Simulation summary

With LAK on r2SCAN geometries, we obtain for InSb (F-43m) with Mg on 1.56% of the In sites (2.3×10²⁰ cm⁻³) (periodic array of neutral dopants, at the undoped r2SCAN+rVV10 lattice, no spin-orbit coupling) (remark: not checked against measurements) a free-hole density normalized to the dopant density (p/N_dop) of 1.
With DFT-r2SCAN, we obtain for a Bi atom occupying a Ti lattice site in titanium carbide (#225) (chemical potentials bounded by the elemental phases or spontaneous vacancy formation, competing compounds not considered) (remark: not checked against measurements) a dissolution energy of Bi from bulk Bi (Ti-rich) of 8.45 eV and a dissolution energy of Bi from bulk Bi (C-rich) of 7.65 eV.
Calculations on an Hf atom dissolved interstitially in amorphous ZrB2 (starting positions at the largest voids, after relaxation, mean over sites) with DFT-r2SCAN (remark: a learned potential made the glass) yield a QB(Hf), relaxed site of 1.19 e, a V_Bader(Hf) at the energy minimum of 15.0 Å³, a magnetic moment of Hf at rest of 0 μ_B and a nearest-neighbour distance from Hf at its equilibrium position of 2.34 Å.
Calculations on the reaction Ir(MeCp)(cod)* → Ir(cyclo[C(CH2)CHCHCHCH])(cod)* + H* on Ir(100) (cod: 1,5-cyclooctadiene) with RPBE//rev-vdW-DF2 (remark: this method puts whole depositions too far uphill; an adsorbate's ring lies on the surface, and has nearly left its metal) yield a ΔrE for separately adsorbed species of -1.94 eV.
With DFT-HSE06, we obtain for a C atom occupying an O lattice site neighboring a vacant O site in monoclinic hafnia (#14) (at O sites with 4 Hf neighbors (average 2.20 Å) and 3 Hf neighbors (average 2.08 Å), spin moment 1 μB in the +3 charge state and 0 μB in the +2 charge state, with the +3 charge state in a metastable structure) (remark: it has rearranged away from the named sites; one charge is never the lowest (negative U)) a (3+/2+) level relative to the valence band maximum of 2.02 eV and a (3+/2+) level's depth below the conduction band minimum of 3.70 eV.
Calculations on a P atom occupying an Al lattice site in 2H-aluminum nitride (net magnetization 1 μB (q = +1), 0 μB (q = 0), metastable geometry for q = 0) with r2SCAN + one-dimensional multiphonon theory with HSE06 coupling (remark: one charge is never the lowest (negative U); the carrier changes its orbital on the way; one vibration describes it poorly; from an extrapolated curve; depends on where the coupling is taken; such values missed their lab check badly, and real capture can be far faster) yield a hole capture cross section by direct multiphonon emission at 300 K for the defect in charge state 0 of 3.8e-19 cm².
Calculations on a (10-10) slab in vacuum with 6 cation layers cleaved from bulk wurtzite ZnO (space group P6_3mc) (2×1 lateral cell (34 Å²), no adsorbates, 1 substitutional Ca at Zn sites, dopants in the film centre) with r2SCAN+rVV10 (remark: not checked against measurements) yield a solution energy (taking up rock-salt CaO and giving off wurtzite ZnO) of 0.583 eV per Ca and an absolute value of the change in the vacuum potential jump on dopant incorporation of 0.15 eV.
Calculations on 3C-SiC (F-43m) containing 1.8×10²¹ cm⁻³ of substitutional In_C (3.7% of the C sublattice) (regularly spaced neutral dopants, constrained to the pristine r2SCAN cell, no SO coupling) with HSE06 on r2SCAN geometries (remark: not checked against measurements; dopant states pin the Fermi level, so the carrier count is an estimate) yield a conduction-band shift ΔEc relative to the undoped crystal, aligned at the host cores of -0.009 eV.
With ωB97M-V/SMD//B3LYP-D4, we obtain for the aqueous cleavage of the Zn-Se bond of Zn(OH)(H2O)2-SeH (a cluster model of ZnSe) by HCl (3 further explicit waters, etchant at 1 mol/L, its parts already together, a path on which the metal first binds the new group) (remark: this method missed its lab check; the metal has fewer neighbors than in many solids, so may react far more easily than its film; the metal may hold too few waters; ωB97M-V's barriers on metals are below measured ones) a gas-phase electronic component of the free-energy barrier at 25 °C of 132.7 kJ mol⁻¹, a ΔΔG‡_solv (continuum model, 25 °C) of -76.2 kJ mol⁻¹, a ΔZPE term of the free-energy barrier ΔG‡ at 25 °C of -2.3 kJ mol⁻¹, a thermal correction to ΔH‡ at 25 °C (ZPE not included) of -2.2 kJ mol⁻¹ and an entropy term (-TΔS) of the free energy barrier at 25 °C of 4.0 kJ mol⁻¹.
Calculations on Zn at the Σ13 (431)[-111] symmetric tilt grain boundary in fcc Cu (substituting for Cu, 3.07 solute atoms per nm²) with LAK + Landauer transport (remark: the same calculation in r2SCAN missed its lab check on pure metals' clean boundaries; may not be converged) yield a solute-induced increase in specific grain boundary resistance of -0.011 fΩ m², a Sharvin-corrected specific resistance of 0.136 fΩ m², an electron reflection coefficient R (mean) of 13.5 % and a Landauer conductance per unit area of 0.9983 ×10¹⁵ S/m².
Calculations on the band of the Si-O stretch of OH bonded to Si (mixed with the bend of OH bonded to Si; motion of the slab's own bonds; 5 modes per cell) at the reacting site before the step O-H* + GaMe3 → O-GaMe2* + CH4 on α-cristobalite SiO2(101) with 4.9 single silanols per nm² (1.6 nm² cell) with r2SCAN+rVV10 yield a mean bond length ⟨r⟩ of the stretching bonds of 1.630 Å, a bond-parallel Cartesian force constant k∥ between the two bonded atoms of 26.4 eV/Å² and a relative contribution of the named vibration to the band of 51 %.
Calculations on the band of the N-H stretch of weakly hydrogen-bonded NH2 bonded to Hf and Si (mixed with the antisymmetric N-H stretch of hydrogen-bonded NH2 bonded to Hf and Si; the higher in wavenumber of 2 such; one mode per cell) at the reacting site after the step N-H* + HfI4 → N-HfI3* + HI on NH2/NH-terminated β-Si3N4(0001) (6.0 NH2 nm⁻², 6.0 NH nm⁻²) (cell covering 1.5 square nanometres) with rev-vdW-DF2 (remark: the product may have lower forms) yield a mean bond length ⟨r⟩ of the stretching bonds of 1.026 Å.
With r2SCAN+rVV10, we obtain for the reaction S-H* + ZnEt2 → S-ZnEt* + C2H6 (first ligand exchange) on zinc-blende ZnS(110) with 1 ML of H2S (one per surface Zn), one third dissociated to SH + H (cell cross-section 1.22 nm² parallel to the surface) (remark: the reference surface relaxed to a lower form) a d(H–C) at the TS (bond formed) of 1.66 Å, a d(Zn–S) at the TS (bond formed) of 3.10 Å, a d(S–H) at the TS (bond cleaved) of 1.55 Å, a d(Zn–C) at the TS (bond cleaved) of 2.05 Å and a lower bound on ν_imag at the transition state of 542 1/cm.
Calculations on Al(C2H5)2Cp adsorbed on Al/Ru-terminated RuAl(110) with rev-vdW-DF2 (remark: this method missed its lab check on binding energies; an adsorbate's ring lies on the surface, and has nearly left its metal) yield a harmonic Gibbs free energy of adsorption at 10 Pa and 200 °C of -1.65 eV, a harmonic Gibbs free energy of adsorption at 10 Pa and 300 °C of -1.30 eV and a harmonic Gibbs free energy of adsorption at 10 Pa and 400 °C of -0.96 eV.
Calculations on a Si atom occupying a Hf lattice site neighboring a Si atom occupying a Hf lattice site in HZO (#7) (polar orthorhombic phase, Hf and Zr in alternate (001) planes, charge -1, spin 1/2, about C1 symmetry, nucleus: Si with 4 O at 1.66 to 1.70 Å, part of the defect, 3.55 Å from the atom with the most spin) with DD-PBE0 on HSE06 geometries (remark: this charge is never the stable one; the isotropic part lacks core polarization) yield an isotropic hyperfine constant a(²⁹Si) of 0.38 MHz and a ²⁹Si anisotropic hyperfine parameter b (with A∥ = a + 2b) of -0.29 MHz.
With DFT-PBEsol, we obtain for a CuInP2S6-type monolayer of CuBiP2S6 at the transition state of uniform reversal with its dipole like the polar form's (upward-polarized state, vertical D/ε0 field applied, sign positive up, ionic positions fixed) (remark: not checked against measurements) an energy relative to its polar form at 2 V/nm of 169.90 meV per 10-atom cell.
With G0W0@ωB97X-D3(BJ)//ωB97X-D3(BJ), we obtain for gaseous Ge(OH)(dmamp) (name: (1-dimethylamino-2-methyl-2-propoxo)(hydroxo)germanium) (remark: not checked against measurements) a binding energy of occupied level 26, counted from the highest, with levels of like energy grouped of 29.3 eV and a binding energy of occupied level 27, counted from the highest, with levels of like energy grouped of 30.1 eV.
Calculations on an O atom (bonded to 1 In, 1 Ga and 2 Zn at 1.89 to 2.17 Å) in amorphous In-Ga-Zn oxide (In:Ga:Zn = 2:1:3) (defect-free, quenched sample 6) with r2SCAN with semicore states (remark: such values missed their lab check; a learned potential made the glass) yield an oxygen-17 quadrupolar coupling C_Q of 1.71 MHz.
Calculations on Ag on Ti's site in rutile TiO2 (P42/mnm) (charge 0, spin 1/2, about D2h symmetry) with PBEsol on HSE06 geometries (remark: this charge is never the stable one) yield a total net spin on silver atoms of 0.34 electrons, a total net spin on oxygen atoms of 0.53 electrons and a total net spin on titanium atoms of 0.13 electrons.
Calculations on a periodic anatase TiO2/GeO2 (100) heterostructure (2 and 2 cation planes in turn, stress-free, space group Pmna, the ideal anatase cell's axes, single domain at 0 K and fixed strain) with DFT-PBEsol (remark: the same calculation in r2SCAN+rVV10 missed its lab check) yield a dielectric constant perpendicular to the layers from a finite difference between ±1 MV/cm of 22.0, an induced dipole moment per unit volume perpendicular to the layers at 1 MV/cm of 1.86 μC cm⁻² and an energy stored per unit volume at 1 MV/cm along the layer normal of 0.93 J/cm³.
Calculations on a Ta atom occupying a Ga lattice site in zinc-blende gallium arsenide (#216) (total spin moment of 1 μB in the +1 charge state and 2 μB in the 0 charge state) with DD-r2SCAN (remark: such barriers missed their lab check, and real ones can be far lower) yield a classical electron-capture energy barrier from the crossing of the configuration-coordinate curves, initial charge +1 of 1.50 eV, a Marcus activation energy for electron capture by the defect in charge state +1 of 1.48 eV and an activation barrier for capture of a hole at charge 0, Marcus model of 0.47 eV.
With DFT-r2SCAN, we obtain for a Ga atom (bonded to 4 O; 3.69 Å from the defect) at an O vacancy (charge 0; the missing O was bonded to 1 In and 2 Ga; nearest metals Ga at 1.6 Å, Ga at 2.1 Å, In at 2.2 Å, Ga at 3.0 Å and Ga at 3.3 Å) in amorphous In-Ga oxide (In:Ga = 1:5) (remark: not checked against measurements; a learned potential made the glass; with the core hole its sign may differ) a Ga 1s binding energy shift in the initial-state approximation, relative to the Ga mean in the pristine film of -0.03 eV and a Ga 1s BE shift (initial state only, same atom, defective minus pristine) of -0.24 eV.
Calculations on the reaction N2H4 → NHNH2* + H* (dissociative adsorption) on bare amorphous InGaZnO4 (1.16 nm² cell) with r2SCAN+rVV10 (remark: this method missed its lab check on barriers; a lower path may exist; one patch of a glass that a learned potential made) yield a forward barrier from the adsorbed state of 1.02 eV, a ΔE‡ relative to separated reactants of -1.16 eV and an energy barrier in the reverse direction of 0.26 eV.
Calculations on La on Al's site in GaAl3P4 (P-43m) (an ordered alloy) with DFT-r2SCAN (remark: this charge state isn't settled) yield a closest lanthanum–phosphorus distance, charge state +1 of 2.73 Å and a La displacement from the ideal lattice site, charge state +1 of 0.59 Å.